PBE0-D3(BJ)/SMD//B3LYP-D4 run on Si–Sn oxidation by H2O2(aq) in SiGeSn modeled as the SiF3-SnH3 cluster, 3 additional explicit water molecules, 1 M etchant, stepwise oxidation (remark: this method missed its lab check) finished: Gibbs energy of the first intermediate relative to the separated reactants (adduct, 25 °C) = 24.6 kJ/mol, Gibbs energy of the second transition state relative to the separated reactants (Si-O forms, 25 °C) = 60.3 kJ/mol, Gibbs energy of the second intermediate relative to the separated reactants (adduct, 25 °C) = 54.7 kJ/mol, Gibbs energy of the third transition state relative to the separated reactants (Sn-O forms, Si-Sn breaks, O-O breaks and H transfer, 25 °C) = 59.5 kJ/mol
PBE0-D3(BJ)/SMD//B3LYP-D4 run on breaking of the Si-Ge bond in a cluster model of SiGe, SiF3-Ge(SiH3)3, on reaction with OH⁻ in the aqueous phase, 3 additional explicit water molecules, 1 M etchant, associative mechanism (remark: this method missed its lab check) finished: Gibbs energy of the first intermediate relative to the separated reactants (adduct, 25 °C) = -69.4 kJ/mol, Gibbs energy of the second transition state relative to the separated reactants (Si-Ge breaks, 25 °C) = -43.7 kJ/mol, Gibbs energy of the second intermediate relative to the separated reactants (with the bond broken and a new group on the center, 25 °C) = -61.0 kJ/mol, Gibbs energy of the third transition state relative to the separated reactants (Si-O forms, 25 °C) = -46.7 kJ/mol, Gibbs energy of the third intermediate relative to the separated reactants (with the bond broken and a new group on the center, 25 °C) = -58.0 kJ/mol, Gibbs energy of the fourth intermediate relative to the separated reactants (with the bond broken and a new group on the center, 25 °C) = -57.2 kJ/mol